[PBEsol] orthorhombic PtSi (#62) (remark: without LO-TO splitting): highest optical phonon frequency at Γ = 405 1/cm
[PET-OMAD-S (machine-learned potential)] YAl4N5 (#71) (remark: without LO-TO splitting): highest optical phonon frequency at Γ = 785 1/cm
[MACE-MPA-0 (machine-learned potential)] Al2AsSb (#160), +1.5% biaxial strain parallel to (0001), zero out-of-plane strain (remark: without LO-TO splitting): highest optical phonon frequency at Γ = 319 1/cm
[PBE] SbScS2Te (Imm2) (remark: without LO-TO splitting): highest optical phonon frequency at Γ = 324 1/cm